* amorphous InGaZnO4 of low density (5.24 g/cm³), O vacancy (charge +1; the missing O was bonded to 1 In and 2 Zn; nearest metals Zn at 1.7 Å, In at 2.2 Å, Zn at 2.3 Å, Zn at 3.7 Å and In at 4.0 Å): LAK on r2SCAN geometries (remark: not checked against measurements; a learned potential made the glass; this form is never the stable one in HSE06) second-moment width √M2 of the full In, Ga and H ESR hyperfine envelope 298.4 mT, rms EPR linewidth ΔB_rms (whole pattern, In, Ga and H hyperfine structure, top-contributing nucleus left out) 10.4 mT, effective fraction of the ~170-atom cell over which the spin is delocalised (participation ratio) 0.044